DFT results

* MnPd4Pt [C2/m, monoclinic]: PBEsol+SOC (remark: not the ground state; doubtful: it includes the strain energy of another functional's geometry) formation energy referenced to the C2/m phases of MnPt5 and MnPd5 -20.24 meV atom⁻¹